First-principles data

| Compound | System | Theory | Remark | SOC-induced change in E_VBM − EF (undoped host, rigid-band approximation, same hole concentration) [eV] |
|---|---|---|---|---|
| F-43m BAs containing 5.7×10²⁰ cm⁻³ of Si_As defects (1.56% of As sites) | periodically doped with neutral impurities, r2SCAN cell parameters from before doping | r2SCAN | not checked against measurements | 0.062 |